Computed values

When SiH<sub>3</sub>SiHSiH<sub>3</sub> on the Si-terminated CoSi<sub>2</sub>(111) surface with a precoverage of 4.0 Cp per nm² (in-plane cell area 1.49 nm²) is calculated with rev-vdW-DF2 (remark: a bond is so stretched that an adsorbate may be little more than its pieces; the layer rearranges into a higher form than its reference, and a lower one may exist; the layer has a lower arrangement that the search missed), the net Bader charge on the adsorbate is -0.05 e, the work function change on adsorption is 0.13 eV and the highest harmonic wavenumber of the adsorbate is 2231 cm-1. When the transition state of the gas-phase oxidative addition Ir(hfac)(CO) + CH3CH2I → Ir(C2H5)(hfac)I(CO) (singlet path; hfac: hexafluoroacetylacetonate) is calculated with ωB97X-D3(BJ), the magnitude of the imaginary frequency is 356 cm-1 and the total Hirshfeld charge on the first reactant's atoms is -0.22 e. We ran LAK on r2SCAN geometries on an O atom (bonded to 1 In and 2 Ga; 3.19 Å from the defect) at interstitial H (charge -1; as a hydroxyl; nearest metals Ga at 2.5 Å, Ga at 2.5 Å, Ga at 2.7 Å, Ga at 2.9 Å and Zn at 2.9 Å) in amorphous indium gallium zinc oxide with an atomic ratio of In:Ga:Zn = 1:4:1 (remark: such values missed their lab check; a learned potential made the glass; metals trap two of the electrons, and in HSE06 such forms are almost never as stable as charge +1; includes a lasting rearrangement of the glass) and found that its quadrupole coupling C_Q of ¹⁷O is 5.07 MHz. When B_i near the SiO<sub>2</sub>/Si<sub>3</sub>N<sub>4</sub> interface (1.1 Å into the amorphous Si3N4 from interface 2, bonded to 1 N + 2 O at charge +3, bonded to 1 N + 1 O + 1 Si at charge -1) is calculated with TASK (remark: one site in one model; includes a wider rearrangement of the stack; not converged with the cell's size; the same calculation in HSE06 missed its lab check), the transition level above valence band of amorphous Si3N4 (+1/-1) is 1.49 eV. We ran DD-RSH-CAM on Ce on Al's site in Al7BN8 in Cm (an ordered alloy, on the 4b site with 4 N neighbours at a mean 1.90 Å) (remark: less sure for a partly filled d or f shell; a charge may not be stable; the carriers may be the host's own; not checked against measurements) and found that its transition level above valence band (-1/-2) is 5.19 eV and its transition level below conduction band (-1/-2) is 0.70 eV. We ran r2SCAN+rVV10 on Sb/Mo(100) (single adatom) (remark: this method missed its lab check on barriers; probably depends on the cell's size; the slab's magnetism may be an artefact) and found that its barrier for exchange with a surface atom is 1.776 eV. We ran HSE06//r2SCAN+rVV10 on 4H-SiC(000-1), with one H on each top C atom, after adsorbing 4.1 HF per nm² (0.98 nm² cell) (remark: a rebuilt layer, which a real surface needn't reach; on the hexagonally stacked one of this polytype's two terraces; r2SCAN+rVV10 missed its lab check on level shifts) and found that its highest occupied level of the slab's upper half (relative to vacuum) is -5.80 eV and its lowest unoccupied level of the slab's upper half (relative to vacuum) is -2.30 eV. When the Hg<sub>Al</sub> defect in sapphire (alumina) (charge +1, spin 1, about C3 symmetry, nucleus: Al with 6 O at 1.82 to 1.97 Å, 2.9 Å from the atom with the most spin, mean of 3 alike) is calculated with r2SCAN on HSE06 geometries, the quadrupole coupling eQVzz/h of ²⁷Al is -2.80 MHz and the net spin on the atom (in its Voronoi cell) is -0.004 electrons. We ran ωB97M-V/C-PCM//B3LYP-D4 on acid hydrolysis of the Sc–O bond in the Sc<sub>2</sub>O<sub>3</sub> cluster model ScF<sub>2</sub>(H<sub>2</sub>O)-OSc(OH)<sub>2</sub>(H<sub>2</sub>O) by aqueous H<sub>3</sub>O⁺ (hydrolysis in 1 M etchant with 3 extra explicit solvent waters) (remark: this method missed its lab check; the metal has fewer neighbors than in many solids, so may react far more easily than its film; the metal may hold too few waters; ωB97M-V's barriers on metals are below measured ones; forms with a further bridge, which can be much lower, were left out) and found that its Gibbs energy barrier at 25 °C (largest rise from the reactants or any minimum reached first) is 59.9 kJ/mol and its log10 of the Eyring rate per bond in s⁻¹ (25 °C, 1 mol/L of etchant) is 2.3. We ran r2SCAN ΔSCF on r2SCAN+rVV10 geometries on a C atom (bonded to H and 2 C, and to Rh of the surface; one of 3 alike) of intact adsorbed pyridine on bare Rh(111) (coverage 1.01 per nm²) (remark: not checked against measurements) and found that its core-level C 1s binding-energy shift (relative to C bonded to H and 2 C in gaseous pyridine, a mean over 3 such atoms, after adding the adsorbate-free surface's work function) is -1.51 eV, its initial-state part of the C 1s shift (relative to C bonded to H and 2 C in gaseous pyridine, a mean over 3 such atoms, after adding the adsorbate-free surface's work function) is 1.46 eV and its final-state (screening) part of the C 1s shift (relative to C bonded to H and 2 C in gaseous pyridine, a mean over 3 such atoms, after adding the adsorbate-free surface's work function) is -2.97 eV. We ran r2SCAN ΔSCF on r2SCAN+rVV10 geometries on a surface O atom (bonded to 3 Hf, and to Ta of the adsorbate; 1.3 Å below the adsorbate-free surface's top heavy atom) beside the adsorbed product of the step O-H* + Ta(NtBu)(NEt2)3 → O-Ta(NtBu)(NEt2)2* + HNEt2 on hydroxylated monoclinic HfO<sub>2</sub>(-111) surface (2.3 terminal OH/nm², 2.3 bridging OH/nm²) (θ = 0.76 nm⁻²) (remark: its lab check passed, but had no case like this; the product may have lower forms) and found that its core-level O 1s binding energy (from the vacuum level of the adsorbate-free surface, calibrated to one measured line) is 535.19 eV, its core-level O 1s binding-energy shift (relative to the substrate's own line) is -0.01 eV, its initial-state part of the O 1s shift (relative to the substrate's own line) is 0.05 eV and its final-state (screening) part of the O 1s shift (relative to the substrate's own line) is -0.06 eV. When pentamolybdenum trisilicide in I4/mcm (W<sub>5</sub>Si<sub>3</sub>-type phase, under pure shear stress on (010) along [001]) is calculated with DFT (PBEsol) (remark: not checked against measurements), the engineering shear strain at the peak stress is 24.5 %. When an O atom (of a hydroxyl; neighbours Ga at 1.87 Å (which has 5 O), In at 2.19 Å (6 O); H at 1.040 Å; 1.04 Å from the defect) at interstitial H (charge +1; as a hydroxyl; nearest metals Ga at 2.3 Å, Ga at 2.5 Å, In at 2.5 Å, Ga at 2.6 Å and Ga at 3.0 Å) in amorphous InGaO_x (In/Ga = 1/5) is calculated with HSE06 ΔSCF on r2SCAN geometries (remark: a learned potential made the glass; without the cell's charged background, about 0.2 eV higher per unit of positive charge), the core-level O 1s binding-energy shift (relative to its element's mean in the defect-free film) is 0.16 eV. When the N<sub>O</sub>–Al<sub>Ge</sub> complex in hexagonal germanium dioxide (charge 0, spin 1, about C1 symmetry, nucleus: O with 2 Ge at 1.75 Å, 3.18 Å from the atom with the most spin) is calculated with DD-PBE0 on HSE06 geometries, the isotropic ¹⁷O hyperfine coupling a is -2.56 MHz, the axial ¹⁷O hyperfine coupling b (A∥ = a + 2b) is -0.88 MHz, the quadrupole coupling eQVzz/h of ¹⁷O is -7.40 MHz and the net spin on the atom (in its Voronoi cell) is 0.009 electrons. We ran a collision-limit estimate on r2SCAN-D4//PBE0-D3(BJ) on the gas-phase reaction TiCl3(Me-amd) → TiCl2(Me-amd) + Cl (Me-amd: N,N'-dimethylacetamidinato) (remark: not checked against measurements) and found that its log10 of an upper bound on the high-pressure rate constant in s⁻¹ (400 °C) is -11.5. We ran PBEsol ΔSCF on r2SCAN+rVV10 geometries on an O atom (bonded to C, and to Ti of the surface; one of 2 alike) of intact adsorbed RuCpEt(CO)2 on pristine TiN(100) (θ = 0.86 nm⁻²) (remark: its lab check passed, but had no case like this) and found that its core-level O 1s binding energy (from the Fermi level, calibrated to one measured line) is 532.14 eV.